Calculated properties

crystal & system & theory & remark & ⁹¹Zr anisotropic hyperfine coupling constant b (A∥ = a + 2b) [MHz] \\
\hline
monoclinic zirconia & C–C defect pair (C_O–C_O), charge -1, spin 1/2, on the O site with 4 Zr at a mean 2.21 Å and the O site with 3 Zr at a mean 2.09 Å, about C1 symmetry, nucleus: Zr with 6 O at 2.11 to 2.21 Å and 1 C at 2.41 Å, 2.95 Å from the atom with the most spin & PBEsol on HSE06 geometries & hardly checked against measurements for such a metal; this charge is never the stable one; the orbital term is left out, and may be large; the isotropic part lacks core polarization & -5.94 \\